DFT results

crystal & symmetry & system & theory & remark & result \\
\hline
tetragonal Hf$_{4}$GaGe & P4/nbm & 1 + 1 superlattice & AM05 & - & formation energy per atom -0.60 eV per atom \\
trigonal Hf$_{6}$Ge$_{2}$N & P-31m & - & HSE & - & cell volume per atom 19.7 Å³/atom \\
orthorhombic AlGaSSe$_{2}$ & Pmm2 & 2 + 2 superlattice & PBEsol+D3(BJ) & doubtful: it includes the strain energy of another functional's geometry & formation energy per atom -0.68 eV per atom \\
monoclinic CoVS$_{3}$ & P2$_{1}$/m & - & WC & - & density of electronic states g(E) within roughly 0.4 eV on either side of the Fermi level 0.552 states/eV per atom \\
orthorhombic Sr$_{2}$La$_{2}$LiCuS$_{2}$Te$_{4}$ & Amm2 & 1 + 1 superlattice & GGA-PBEsol & - & hole effective mass (harmonic mean over directions) 0.443 m₀ \\
EuZnSi & P63/mmc & - & r2SCAN+SOC & - & theoretical VBM–CBM gap 0.00 eV \\
hexagonal SrZrAs$_{2}$ & P6$_{3}$/mmc & - & SevenNet-0 (machine-learned potential) & - & Voigt–Reuss–Hill shear modulus 25.11 GPa; Young's modulus (Voigt–Reuss–Hill average) 65.92 GPa; elastic stiffness constant C$_{11}$ 86.69 GPa; elastic stiffness constant C$_{12}$ 44.12 GPa; elastic stiffness constant C$_{13}$ 45.25 GPa; elastic stiffness constant C$_{33}$ 85.32 GPa \\
tetragonal Ti$_{2}$MoCu & P4/mmm & - & GGA-PBEsol & - & formation energy per atom -0.14 eV per atom \\
CrHfCN & I-4m2 & 1 + 1 superlattice & HSE & - & theoretical VBM–CBM gap 0.00 eV \\
orthorhombic Ba$_{2}$Au$_{2}$In & Immm & - & r²SCAN & - & D$_{calc}$ 8.424 g cm⁻³; mean nearest-neighbour (NN) spacing 3.172 angstrom; unit-cell parameter a 4.727 angstrom; unit-cell parameter b 6.708 angstrom; lattice constant c 9.741 angstrom; average distance between Au and its 10 nearest neighbours 3.329 angstrom \\
tetragonal NbSnAs & P4/nmm & - & r²SCAN & - & unit-cell parameter a 3.836 angstrom; lattice constant c 8.135 angstrom; D$_{calc}$ 7.950 g cm⁻³; mean nearest-neighbour (NN) spacing 2.716 angstrom; average distance between Sn and its 8 nearest neighbours 2.835 angstrom \\
YInO3 & P63/mmc & - & LDA & doubtful: it includes the strain energy of another functional's geometry & formation energy per atom -2.93 eV per atom \\
lutetium oxybromide & - & atomically thin sheet, two layers, parallel, Br over Br & SevenNet-l3i5+D3(BJ) (machine-learned potential) & - & binding energy per unit area between the two layers 0.188 J m⁻² \\
tetragonal Mn$_{2}$Co$_{4}$AlGe & P4/mmm & 1 + 1 superlattice & PET-OMat-S (machine-learned potential) & - & Voigt–Reuss–Hill shear modulus 104.5 GPa; Young's modulus (Voigt–Reuss–Hill average) 270.2 GPa; ν$_{VRH}$ 0.293; longitudinal sound velocity v$_{l}$ (polycrystalline) 6.705 km/s; aggregate shear-wave velocity V$_{S}$ 3.628 km/s; Debye temperature derived from elastic moduli 531.9 K \\
PdPtAuZn & P4/mmm & 2 + 2 superlattice & HSE & - & cell volume per atom 15.4 Å³/atom \\
orthorhombic Ta$_{2}$AsP & Imm2 & 1 + 1 superlattice & LDA & - & density of electronic states g(E) within roughly 0.4 eV on either side of the Fermi level 0.207 states/eV per atom \\